Computed values

Task: estimate the r2SCAN+rVV10 with HSE06 band edges result for a ScPO4(110)/trigonal SiO2(10-10) stack.
Answer: valence band offset of ScPO4 with respect to SiO2 -0.712 eV and conduction band offset of ScPO4 with respect to SiO2 -1.87 eV